Simulation summary

Compound  Space group  Method  Computed band gap [eV]
CaSn3Se2S2  P4/mmm, tetragonal  r²SCAN  0.0